When the reaction Ru(CH2CHCHCH2)(PhEt)* → Ru(CH2CHCHCH)(PhEt)* + H* on Ru(0001) (PhEt: ethylbenzene) is calculated with harmonic transition-state theory on r2SCAN+rVV10//rev-vdW-DF2 (remark: the same calculation in rev-vdW-DF2 missed its lab check on barriers; a bond is so stretched that an adsorbate may be little more than its pieces), the log10 of the rate constant of the forward reaction in s⁻¹ at 200 °C is 9.1, the log10 of the rate constant of the forward reaction in s⁻¹ at 300 °C is 9.7 and the log10 of the rate constant of the forward reaction in s⁻¹ at 400 °C is 10.1.
When polar orthorhombic (Pca21) Hf0.5Zr0.5O2 with La on 12.5% of the cation sites and F on 6.25% of the anion sites (stress-free, one quasi-random Hf14Zr14La4O60F4 cell, single domain, axis 1 the long one and 3 along the polarization as counted from fluorite) is calculated with HSE (remark: not checked against measurements), the e33 is -1.35 C/m², the e31 is -2.23 C/m², the e32 is -1.29 C/m², the e15 is -0.34 C/m² and the e24 is 0.52 C/m².
We ran r2SCAN+rVV10 on polar orthorhombic (Pca21) Hf₀.₅Zr₀.₅O₂ with Sr on 6.25% of the cation sites and compensating vacancies on 3.12% of the O sites ((001) film, +2% biaxial strain, Hf₁₅Zr₁₅Sr₂O₆₂ SQS cell, single domain, axis 1 = long axis, axis 3 ∥ P (fluorite reference)) (remark: not checked against measurements) and found that its elastic stiffness C44 is 80 GPa, its elastic stiffness C55 is 60 GPa and its elastic stiffness C66 is 85 GPa.
We ran PBEsol on HSE06 geometries on N on O's site next to a vacancy of O in hexagonal La2O3 (space group P-3m1) (charge 0, spin 1/2, on the O site with 6 La at a mean 2.73 Å and the O site with 4 La at a mean 2.39 Å, about Cs symmetry, nucleus: La with 1 N at 2.33 Å and 5 O at 2.33 to 2.84 Å, 4.09 Å from the atom with the most spin, mean of 2 alike) (remark: the isotropic part lacks core polarization) and found that its A_iso(¹³⁹La) is 128 MHz and its anisotropic HF constant b of ¹³⁹La (defined by A∥ = a + 2b) is 18.2 MHz.